Q: What does r2SCAN give for an ordered alloy with Si substituting for 1 of 8 Ge atoms in Ge (space group Fd-3m, cubic) (neutral Ge7Si cell of symmetry P-43m, in shear on (111) along [11-2], other stresses relaxed)?
A: The Ge–Ge distance for the most elongated Ge–Ge neighbor pair under 17.5% shear strain is 2.501 angstrom, the Ge–Ge distance for the most elongated Ge–Ge neighbor pair under 21% shear strain is 2.511 angstrom, the Ge–Ge distance for the most elongated Ge–Ge neighbor pair under 24.5% shear strain is 2.518 angstrom, the Ge–Ge distance for the most elongated Ge–Ge neighbor pair under 28% shear strain is 2.528 angstrom, the Ge–Ge distance for the most elongated Ge–Ge neighbor pair under 29.8% shear strain is 2.533 angstrom and the Ge–Ge distance for the most elongated Ge–Ge neighbor pair under 31.5% shear strain is 2.540 angstrom.